{"compound": "MgHf4S8", "space_group": "C2/m", "system": "P substituting for S (P_S) (site 2 of 3), 1 out of 16", "method": "DFT-r2SCAN", "mean density of states in a window of roughly ±0.4 eV centred on E_F [states/eV per atom]": 0.313}
{"compound": "Ti23PdIr8", "space_group": "I-4m2", "method": "r²SCAN+SOC", "mean density of states in a window of roughly ±0.4 eV centred on E_F [states/eV per atom]": 1.141}
{"compound": "Cr2Hf2C3", "space_group": "P-1", "system": "Co substituting for Cr, 1 in 10", "method": "DFT-HSE06", "mean density of states in a window of roughly ±0.4 eV centred on E_F [states/eV per atom]": 0.373}
{"compound": "In6GaSb7", "space_group": "C2/m", "method": "DFT-HSE06", "mean density of states in a window of roughly ±0.4 eV centred on E_F [states/eV per atom]": 0.515}
{"compound": "W5Si3", "space_group": "C2/c", "system": "Zr substituting for W (Zr_W) (15-fold site), 1 out of 20", "method": "BEEF-vdW", "mean density of states in a window of roughly ±0.4 eV centred on E_F [states/eV per atom]": 0.526}
{"compound": "AgRh5Co6Al4", "space_group": "Cm", "method": "HSEsol", "mean density of states in a window of roughly ±0.4 eV centred on E_F [states/eV per atom]": 0.219, "electron spin polarization in an energy window around E_F [%]": -13.32, "largest on-site spin moment [μ_B]": 2.362}
{"compound": "Sc6InGa", "space_group": "P4/mmm", "method": "DFT-HSE06", "mean density of states in a window of roughly ±0.4 eV centred on E_F [states/eV per atom]": 1.157}
{"compound": "FeCoSi", "space_group": "P-62m", "method": "MS-PBEl", "mean density of states in a window of roughly ±0.4 eV centred on E_F [states/eV per atom]": 0.547, "electron spin polarization in an energy window around E_F [%]": -50.86, "largest on-site spin moment [μ_B]": 2.322}
{"compound": "Mg7Sc", "space_group": "I4/mmm", "method": "AM05", "mean density of states in a window of roughly ±0.4 eV centred on E_F [states/eV per atom]": 0.559}
{"compound": "WC-type NbN", "space_group": "P-6m2", "system": "Cr substituting for Nb (Cr_Nb), 1 out of 18", "method": "DFT-r2SCAN", "mean density of states in a window of roughly ±0.4 eV centred on E_F [states/eV per atom]": 0.114}
{"compound": "Cu2HgGeS2Te2", "space_group": "Fmm2", "system": "Mg substituting for Cu (Mg_Cu), 1 out of 8", "method": "r²SCAN+SOC", "mean density of states in a window of roughly ±0.4 eV centred on E_F [states/eV per atom]": 0.146}
{"compound": "Zr2NbCN2", "space_group": "P-3m1", "method": "DFT-HSE06", "mean density of states in a window of roughly ±0.4 eV centred on E_F [states/eV per atom]": 0.257}
{"compound": "Mo6IrCu", "space_group": "Pm-3", "system": "neutral Mo-on-Ir antisite defect (Mo_Ir), 32-atom supercell", "method": "HISS", "mean density of states in a window of roughly ±0.4 eV centred on E_F [states/eV per atom]": 0.733}
{"compound": "LiCu3", "space_group": "R-3m", "method": "AM05", "mean density of states in a window of roughly ±0.4 eV centred on E_F [states/eV per atom]": 0.282}
{"compound": "Pt5S3Se6Te", "space_group": "P3m1", "system": "neutral interstitial Li (Li_i), 45-atom supercell", "method": "SOGGA11", "mean density of states in a window of roughly ±0.4 eV centred on E_F [states/eV per atom]": 0.315}
{"compound": "HfCrAlC", "space_group": "P-6m2", "system": "neutral Al interstitial (Al_i), 32-atom supercell", "method": "DFT-PBEsol", "mean density of states in a window of roughly ±0.4 eV centred on E_F [states/eV per atom]": 0.588, "electron spin polarization in an energy window around E_F [%]": 13.90, "largest on-site spin moment [μ_B]": 1.156}
{"compound": "Pd2InGa", "space_group": "P4/mmm", "system": "Sn substituting for In (Sn_In), 1 out of 8", "method": "DFT-r2SCAN", "mean density of states in a window of roughly ±0.4 eV centred on E_F [states/eV per atom]": 0.311}
{"compound": "La6In2N", "space_group": "Fm-3m", "system": "As substituting for N, 1 in 4", "method": "DFT-PBEsol", "mean density of states in a window of roughly ±0.4 eV centred on E_F [states/eV per atom]": 1.062}
{"compound": "Mg3TaPd4", "space_group": "P4/mmm", "method": "DFT-PBEsol", "mean density of states in a window of roughly ±0.4 eV centred on E_F [states/eV per atom]": 0.412}
{"compound": "Mg5Rh2Pt", "space_group": "Pbam", "system": "Ni substituting for Pt (Ni_Pt), 1 out of 4", "method": "DFT-HSE06", "mean density of states in a window of roughly ±0.4 eV centred on E_F [states/eV per atom]": 0.299}
{"compound": "Au2Ag7", "space_group": "P-31m", "system": "In substituting for Ag (In_Ag) (next to 10 Ag and 2 Au), 1 out of 21", "method": "DFT-r2SCAN", "remark": "doubtful", "mean density of states in a window of roughly ±0.4 eV centred on E_F [states/eV per atom]": 0.300}
{"compound": "MoCr2", "space_group": "P63/mmc", "method": "DFT-HSE06", "mean density of states in a window of roughly ±0.4 eV centred on E_F [states/eV per atom]": 0.824}
{"compound": "YScFe2CGe2", "space_group": "Cm", "system": "neutral Fe-on-C antisite, 28-atom cell", "method": "r²SCAN+rVV10", "mean density of states in a window of roughly ±0.4 eV centred on E_F [states/eV per atom]": 0.546}
{"compound": "A15 Ti3Ir", "system": "Sb substituting for Ti (Sb_Ti), 1 out of 24", "method": "DFT-r2SCAN", "mean density of states in a window of roughly ±0.4 eV centred on E_F [states/eV per atom]": 1.168}